Computed values

We ran DFT-r2SCAN on a Zn atom (neighbours O at 1.88, 1.95 and 2.05 Å; H at 1.75 Å; nearest metal Zn at 2.62 Å; 1.75 Å from the defect) at an O vacancy holding two H (charge 0; as two H on metals; the missing O was bonded to 1 In, 1 Ga and 2 Zn; nearest metals Ga at 1.8 Å, Zn at 2.0 Å, In at 2.2 Å, Zn at 2.3 Å and In at 3.6 Å) in non-crystalline InGaZnO4 formed by cooling at 270 kelvin per picosecond (remark: not checked against measurements; a learned potential made the glass; with the core hole its sign may differ) and found that its initial-state Zn 1s core-level shift (CLS) from the mean Zn binding energy in the defect-free film is 0.53 eV and its defect-induced initial-state shift in the Zn 1s binding energy of the same atom is 0.49 eV.